Calculated properties

Q: What does DFT (r2SCAN) give for a substitutionally disordered alloy of Fe$_{0.75}$Mo$_{0.25}$ (space group Im$\bar{3}$m, no. 229)?
A: The mixing energy is 114.6 meV atom⁻¹, the enthalpic interaction parameter is 0.611 eV per shared site, the net magnetic spin moment μ$_{spin}$ is 1.76 μB per atom, the volumetric mass density is 8.63 g/cm³ and the relative volume deviation from Vegard's law is 0.1 %.

Q: What does DFT (r2SCAN) give for a substitutionally disordered alloy of V$_3$Ge$_{0.75}$Ga$_{0.25}$ (space group Pm$\bar{3}$n, no. 223)?
A: The mixing energy is 1.4 meV atom⁻¹, the enthalpic interaction parameter is 0.030 eV per shared site, the net magnetic spin moment μ$_{spin}$ is 0.01 μB per atom, the volumetric mass density is 6.91 g/cm³ and the relative volume deviation from Vegard's law is 0.4 %.

Q: What does DFT (r2SCAN) give for a substitutionally disordered alloy of Y$_{0.762}$Mg$_{0.238}$NiSb (space group F$\bar{4}$3m, no. 216)?
A: The mixing energy is 29.9 meV atom⁻¹, the enthalpic interaction parameter is 0.494 eV per shared site, the volumetric mass density is 6.81 g/cm³ and the relative volume deviation from Vegard's law is 1.0 %.

Task: estimate the DFT (r2SCAN) result for a random alloy of Y1.5La1.5Ru (space group Pnma) (remark: The cell didn't keep the structure that is given, since the atoms of one kind of site moved 0.26 Å together, so its values are those of a distorted form).
Answer: mixing energy 14.3 meV atom⁻¹, enthalpic interaction parameter 0.076 eV per shared site, volumetric mass density 6.30 g/cm³ and relative volume deviation from Vegard's law 0.7 %

Task: estimate the r2SCAN+U result for a substitutionally disordered alloy of Sr$_2$Co$_{0.25}$Ca$_{0.75}$WO$_6$ (space group P$\bar{1}$, no. 2).
Answer: mixing energy 2.4 meV atom⁻¹, enthalpic interaction parameter 0.130 eV per shared site, volumetric mass density 6.13 g/cm³ and relative volume deviation from Vegard's law 0.0 %

Task: estimate the r2SCAN+U result for a random alloy of Cr0.5Ru0.5O2 (space group P42/mnm).
Answer: mixing energy -6.2 meV atom⁻¹, enthalpic interaction parameter -0.074 eV per shared site, net magnetic spin moment μ$_{spin}$ 0.27 μB per atom, volumetric mass density 5.93 g/cm³ and relative volume deviation from Vegard's law 1.6 %

Task: estimate the DFT (r2SCAN) result for a substitutionally disordered alloy of TiSi$_{0.75}$B$_{0.25}$ (space group Pnma, no. 62).
Answer: mixing energy 72.5 meV atom⁻¹, enthalpic interaction parameter 0.774 eV per shared site, volumetric mass density 4.33 g/cm³ and relative volume deviation from Vegard's law 0.8 %

Q: What does r2SCAN+rVV10 give for a random alloy of Hg0.886Zn0.114Te (space group F-43m)?
A: The mixing energy is 3.5 meV atom⁻¹, the enthalpic interaction parameter is 0.069 eV per shared site, the volumetric mass density is 7.66 g/cm³ and the relative volume deviation from Vegard's law is -0.2 %.